According to DFT-HSE06, Al2GeSiSe6 [P1] has a theoretical bandgap energy of 2.53 eV.
At the r2SCAN+rVV10 level, TlInCl₂ [Fm3̄m] shows a total magnetic moment per atom of 0.00 μB per atom.